| Crystal | Symmetry | System | Theory | Remark | Result |
|---|---|---|---|---|---|
| In4PAs2Sb | Amm2 | - | DFT-PBEsol | - | E_f -0.14 eV/atom |
| ordered AlP0.6As0.4 | R3m | - | GFN1-xTB (tight binding) | - | wavenumber of the lowest-lying optical phonon at the Brillouin zone centre (negative if imaginary) 41.40 cm^-1 |
| Sr2Bi2O4BrCl | Amm2 | - | DFT-PBEsol | - | hole effective mass (harmonic mean over directions) 2.829 m₀ |
| BaCaVO4 (barium calcium vanadium oxide) | I4mm | - | DFT-PBE | - | net magnetization 0.12 μ_B/atom |
| Ba2ZrSnO6 | P4/mmm | - | WC | doubtful: it includes the strain energy of another functional's geometry | E_f -2.91 eV/atom |
| Ti2CO2 | I-4m2 | - | DFT-HSE06 | - | theoretical min. direct gap 1.871 eV |
| Nb2CSi | R-3m | at 10 GPa | DFT-r2SCAN | - | theoretical electronic band gap 0.00 eV |
| Cu2InScO4 (copper indium scandium oxide) | P2/m | - | DFT-PBEsol | - | K0 140 GPa |